Calculated properties

ZnNi2Si2 (I4/mmm) by HISS => computed energy gap 0.00 eV
BeZnCd4S6 (Cm) by HSE06 => computed energy gap 2.74 eV
CaIn<sub>2</sub>O<sub>4</sub> (Cmcm) by HSE06 => computed energy gap 3.18 eV; vs measured: CaIn2O4 (Pnma): band gap 3.2 eV (powder, approximate, RuO2-loaded photocatalyst)
Mg<sub>3</sub>ZnS<sub>4</sub> (R-3m) by HSE06 => computed energy gap 2.78 eV
Ca2GaNbO6 (I4/m) by PBEsol => computed energy gap 3.78 eV
CaO by HSE06 => computed energy gap 5.32 eV; vs measured: band gap 7.0 eV
GeSi<sub>2</sub> (Imma), (001)-plane biaxial strain: -3% by HSEsol => computed energy gap 0.59 eV
Ag<sub>2</sub>HgGeS<sub>2</sub>Te<sub>2</sub> (Fmm2) by HISS (remark: doubtful) => computed energy gap 0.79 eV
Sn (Fmmm) by SCAN => computed energy gap 0.00 eV; vs measured: Sn (α, Fd-3m): band gap 0.0 eV (300 K)
KTlPbI<sub>4</sub> (Cm) by N12 => computed energy gap 2.33 eV
Mg<sub>2</sub>Zn<sub>2</sub>SnGeO<sub>8</sub> (C2/m) by HSE06 => computed energy gap 4.03 eV
CsWBr6 (R-3m) by PBEsol => computed energy gap 0.00 eV